PBEsol gives 312 MAX phase Ti<sub>3</sub>C<sub>2</sub>Ge (-0.75% biaxial strain in the (0001) plane) an a-axis lattice constant of 3.040 Å, a c lattice constant of 17.80 Å, a D<sub>calc</sub> of 5.600 g/cm^3, a ⟨d<sub>NN</sub>⟩ of 2.193 Å, a shortest C–neighbor distance in the first coordination shell of 2.066 Å and a maximum distance from C to its first-shell neighbors of 2.168 Å. Experiment gives unstrained Ti3C2Ge (P63/mmc) a = 3.07, c = 17.76 Å and a density of 5.55 g/cm³ (theoretical density from lattice parameters).

PBE+SOC gives a free-standing 2D crystal of SiS<sub>2</sub> (silicon(IV) sulfide) an electron affinity χ of 3.80 eV.